Calculated properties

Formula  Symmetry  Case  Method  Remark  Result
α-Al2O3  R-3c  interstitial Ru, charge +3, spin 1/2, about C1 symmetry, nucleus: O with 3 Al at 1.86 to 2.11 Å and 1 Ru at 1.93 Å, 1.93 Å from the atom with the most spin  PBEsol on HSE06 geometries  -  ¹⁷O hyperfine coupling (Axx + Ayy + Azz)/3 -3.61 MHz; uniaxial hyperfine constant b of the oxygen-17 nucleus (A∥ = a + 2b) -12.7 MHz; CQ(¹⁷O) -3.20 MHz; Voronoi spin population of the atom 0.077 electrons
monoclinic HfO2  P21/c  Lu on Hf's site, charge 0, spin 1/2, about C1 symmetry, nucleus: O with 2 Hf at 2.11 to 2.21 Å and 1 Lu at 2.25 Å, with the most spin  r2SCAN on HSE06 geometries  a lower, rearranged state exists; in a test radical the isotropic part was over 25% off the all-electron value  ¹⁷O hyperfine coupling (Axx + Ayy + Azz)/3 -74.7 MHz; uniaxial hyperfine constant b of the oxygen-17 nucleus (A∥ = a + 2b) -95.8 MHz
HfZrO4  Pc  N on O's site next to Y on Zr's site, polar orthorhombic phase, Hf and Zr in alternate (001) planes, charge +3, spin 1/2, on the O site with 1 Hf and 2 Zr at a mean 2.11 Å, about C1 symmetry, nucleus: O with 1 N at 1.35 Å, 1 Zr at 2.24 Å, 1 Hf at 2.30 Å and 1 Y at 2.45 Å, 1.35 Å from the atom with the most spin  DD-PBE0 on HSE06 geometries  -  ¹⁷O hyperfine coupling (Axx + Ayy + Azz)/3 -15.4 MHz; uniaxial hyperfine constant b of the oxygen-17 nucleus (A∥ = a + 2b) -24.4 MHz; CQ(¹⁷O) -12.2 MHz; Voronoi spin population of the atom 0.131 electrons
monoclinic ZrO2  P21/c  F on O's site next to Si on Zr's site, charge 0, spin 1/2, on the O site with 4 Zr at a mean 2.21 Å, about C1 symmetry, nucleus: O with 1 Si at 1.68 Å and 2 Zr at 2.15 Å, 1.68 Å from the atom with the most spin  r2SCAN on HSE06 geometries  this charge is never the stable one; in a test radical the isotropic part was over 25% off the all-electron value  ¹⁷O hyperfine coupling (Axx + Ayy + Azz)/3 -29.6 MHz; uniaxial hyperfine constant b of the oxygen-17 nucleus (A∥ = a + 2b) -7.79 MHz